Relaxed structures from a DFT study of the reaction MoCl5* → MoCl4* + Cl* on Si-terminated tetragonal MoSi2(112) precovered with 6.5 Cl per nm²

They can include metastable forms and reference structures, such as a clean host or a free molecule. Learned potentials proposed many of the starting structures, and made any amorphous part.

A slab (Cl8Mo24Si60), relaxed in rev-vdW-DF2 with the first 48 atoms held:
92
Lattice="12.8556 0 0 -3.222 9.6417 0 0 0 25" pbc="T T F"
Si 3.178 3.18 6
Si 9.606 3.18 6
Si -0.039 6.394 6
Si 6.389 6.394 6
Si 3.172 9.608 6
Si 9.6 9.608 6
Si 5.609 2.397 6.673
Si 12.036 2.397 6.673
Si 2.392 5.611 6.673
Si 8.82 5.611 6.673
Si -0.825 8.825 6.673
Si 5.603 8.825 6.673
Mo 1.581 1.583 7.321
Mo 8.009 1.583 7.321
Mo 4.793 4.797 7.321
Mo 11.22 4.797 7.321
Mo 1.576 8.011 7.321
Mo 8.004 8.011 7.321
Si 3.982 0.769 7.968
Si 10.41 0.769 7.968
Si 0.765 3.983 7.968
Si 7.193 3.983 7.968
Si 3.977 7.197 7.968
Si 10.404 7.197 7.968
Si 3.196 3.199 8.641
Si 9.624 3.199 8.641
Si -0.02 6.413 8.641
Si 6.407 6.413 8.641
Si 3.191 9.627 8.641
Si 9.619 9.627 8.641
Mo 5.597 2.385 9.289
Mo 12.024 2.385 9.289
Mo 2.38 5.599 9.289
Mo 8.808 5.599 9.289
Mo -0.836 8.813 9.289
Mo 5.591 8.813 9.289
Si 1.57 1.571 9.937
Si 7.997 1.571 9.937
Si 4.781 4.785 9.937
Si 11.209 4.785 9.937
Si 1.564 7.999 9.937
Si 7.992 7.999 9.937
Si 4 0.787 10.609
Si 10.428 0.787 10.609
Si 0.784 4.001 10.609
Si 7.212 4.001 10.609
Si 3.995 7.215 10.609
Si 10.423 7.215 10.609
Mo 9.611 3.199 11.238
Mo 3.177 9.631 11.24
Mo 9.618 9.609 11.233
Mo 3.189 3.174 11.279
Mo -0.016 6.414 11.257
Mo 6.393 6.391 11.262
Si 12 2.45 11.844
Si 5.54 2.458 11.898
Si 8.849 5.546 11.854
Si 2.42 5.612 11.876
Si -0.863 8.822 11.887
Si 5.602 8.774 11.892
Si 8.161 1.566 12.517
Si 1.596 8.04 12.53
Si 1.659 1.537 12.606
Si 7.988 8.102 12.609
Si 4.855 4.836 12.81
Si 11.194 4.796 12.868
Mo 10.447 0.808 13.121
Mo 0.801 4.007 13.111
Mo 10.422 7.242 13.147
Mo 7.253 3.976 13.209
Mo 3.977 7.263 13.189
Mo 4.035 0.708 13.253
Si 3.112 3.448 13.832
Si -0.005 6.347 13.816
Si 9.656 3.156 13.864
Si 6.366 1.556 13.979
Si -0.296 1.984 14.145
Si 8.406 6.119 14.157
Si 6.057 6.332 14.398
Si 5.328 9.224 14.405
Si 9.308 9.247 14.374
Si 2.38 5.732 14.549
Si -0.704 8.629 14.479
Si 2.679 8.938 14.584
Cl 3.503 2.026 15.425
Cl 6.706 2.981 15.59
Cl 8.793 8.885 16.385
Cl 5.881 5.971 16.473
Cl 5.571 9.542 16.45
Cl 2.272 5.407 16.612
Cl -0.825 8.639 16.556
Cl 2.409 8.885 16.635
